Simulation summary

Q: What does PBEsol0 give for the point defect F(O) in GeCu₂O₄ (C2/c) (1 out of 16) (remark: doubtful)?
A: The total magnetic moment per cell is 0.000 μB and the largest on-site spin moment is 0.762 μB.

Q: What does rMS-RPBEl give for the point defect Pb(Ga) (site 4 of 4) in ordered GaSe₀.₂₅S₀.₇₅ (P6̄m2) (1 out of 24) (remark: doubtful)?
A: The total magnetic moment per cell is 0.249 μB and the largest on-site spin moment is 0.037 μB.

Q: What does PBEsol give for the point defect Te(Br) in PtCs₂Cl₂Br₂ (Pmm2) (1 out of 8)?
A: The total magnetic moment per cell is 1 μB and the largest on-site spin moment is 0.320 μB.

Q: What does r2SCAN give for Ga₅TiIn₃Sb₉ (P1) (near pair)?
A: The total magnetic moment per cell is 2 μB, the largest on-site spin moment is 0.985 μB and the pair interaction energy (negative = attractive) is 0.001 eV.

Task: estimate the r2SCAN+D4 result for the neutral point defect V(N) (site 1 of 2) in Al₄N₃P (Cmc2₁) (calculated in a cell of 48 atoms).
Answer: total magnetic moment per cell 1 μB and largest on-site spin moment 0.058 μB

Task: estimate the PBEsol result for As substituting for Se (site 2 of 2) in RbKLi2Se2 (P4mm) (1 in 8).
Answer: total magnetic moment per cell 1 μB and largest on-site spin moment 0.422 μB

Task: estimate the r2SCAN result for the neutral point defect Liᵢ in CuAgAsO₄ (I4̄) (calculated in a cell of 28 atoms).
Answer: total magnetic moment per cell 3 μB and largest on-site spin moment 0.525 μB

Task: estimate the r2SCAN result for Ag substituting for Be in zinc-blende BeSe (F-43m) (1 in 27) (remark: doubtful).
Answer: total magnetic moment per cell 0.250 μB and largest on-site spin moment 0.039 μB

Q: What does DD-r2SCANH give for Ir substituting for Si in SrSiO3 (Pm-3m) (25% Ir)?
A: The total magnetic moment per cell is 1 μB.

Q: What does PBEsol+SOC give for the point defect Ta(Y) in delafossite CuYO₂ (R3̄m) (1 out of 7) (remark: doubtful: the moment doesn't fit the electron count, so bands are partly filled on this k-mesh)?
A: The total magnetic moment per cell is 0.858 μB, the largest on-site spin moment is 0.488 μB and the maximum magnitude of the site-projected orbital moment is 0.009 μB.

Task: estimate the PBEsol+SOC result for the neutral point defect V(H) (site 1 of 2) in Li₂H₄O₂BrI (Pmm2) (calculated in a cell of 40 atoms).
Answer: total magnetic moment per cell 0.981 μB, largest on-site spin moment 0.318 μB and maximum magnitude of the site-projected orbital moment 0.063 μB

Task: estimate the PBEsol result for Cd substituting for La in La2W3O12 (C2/c) (1 in 4).
Answer: total magnetic moment per cell 1 μB and largest on-site spin moment 0.176 μB